At the DD-PBE0 on HSE06 geometries level, Ge on Si's site next to interstitial H in 4H-SiC (P63mc) (4H polytype, charge 0, spin 1/2, on the quasi-cubic site of Si, about Cs symmetry, nucleus: Si with 4 C at 1.87 to 1.89 Å, 3.97 Å from the atom with the most spin, mean of 2 alike) (remark: this charge is never the stable one; the isotropic part lacks core polarization) shows an isotropic ²⁹Si hyperfine coupling a of -30.0 MHz and an axial ²⁹Si hyperfine coupling b (A∥ = a + 2b) of -3.11 MHz. At the HSE06 hybrid DFT level, substitutional Zn next to substitutional As ($\mathrm{Zn_{Si}}$–$\mathrm{As_{Si}}$) in elemental silicon-I (charge +1, spin 1, about C3v symmetry, nucleus: Si with 4 Si at 2.33 to 2.36 Å, 3.86 Å from the atom with the most spin, mean of 3 alike) (remark: the ground state is unsure; probably depends on the cell's size; the isotropic part lacks core polarization) shows an isotropic ²⁹Si hyperfine coupling a of 3.04 MHz and an axial ²⁹Si hyperfine coupling b (A∥ = a + 2b) of -0.86 MHz. At the PBEsol on HSE06 geometries level, F on O's site next to a vacancy of N in Si2N2O (Cmc21) (charge -1, spin 1/2, about C1 symmetry, nucleus: Si with 1 F at 1.68 Å, 2 N at 1.82 Å and 1 Si at 2.51 Å, with the most spin) (remark: the isotropic part lacks core polarization) shows an isotropic ²⁹Si hyperfine coupling a of -276 MHz and an axial ²⁹Si hyperfine coupling b (A∥ = a + 2b) of -25.2 MHz. According to PBEsol on HSE06 geometries, a H interstitial defect next to a vacancy on the N sublattice ($\mathrm{H_{i}}$–$\mathrm{V_{N}}$) in beta-trisilicon tetranitride (charge -3, spin 1/2, on the N site with 3 Si at a mean 1.74 Å, about Cs symmetry, nucleus: Si with 4 N at 1.69 to 1.77 Å, 3.41 Å from the atom with the most spin) (remark: the isotropic part lacks core polarization) has an isotropic ²⁹Si hyperfine coupling a of -50.4 MHz and an axial ²⁹Si hyperfine coupling b (A∥ = a + 2b) of -2.15 MHz. At the PBEsol on HSE06 geometries level, a vacancy on the Si sublattice next to C substituting for Si ($\mathrm{V_{Si}}$–$\mathrm{C_{Si}}$) in low quartz (silicon dioxide) (charge -3, spin 1/2, about C1 symmetry, nucleus: Si with 4 O at 1.60 to 1.64 Å, 1.6 Å from the atom with the most spin) (remark: HSE06, which gave the structure, may spread the hole too far; the isotropic part lacks core polarization) shows an isotropic ²⁹Si hyperfine coupling a of 27.6 MHz and an axial ²⁹Si hyperfine coupling b (A∥ = a + 2b) of -2.40 MHz. According to r2SCAN on HSE06 geometries, interstitial Fe in zinc-blende SiGe (F-43m) (an ordered alloy, charge +1, spin 3/2, about C3v symmetry, nucleus: Si with 4 Ge at 2.40 Å, 4.58 Å from the atom with the most spin, mean of 6 alike) (remark: the isotropic part lacks core polarization) has an isotropic ²⁹Si hyperfine coupling a of -1.95 MHz and an axial ²⁹Si hyperfine coupling b (A∥ = a + 2b) of -0.33 MHz. At the PBEsol on HSE06 geometries level, an oxygen divacancy ($\mathrm{V_{O}}$–$\mathrm{V_{O}}$) in zircon-type hafnium orthosilicate (charge +1, spin 1/2, about C2v symmetry, nucleus: Si with 2 O at 1.66 Å, with the most spin) (remark: the isotropic part lacks core polarization) shows an isotropic ²⁹Si hyperfine coupling a of 35.9 MHz and an axial ²⁹Si hyperfine coupling b (A∥ = a + 2b) of -34.5 MHz.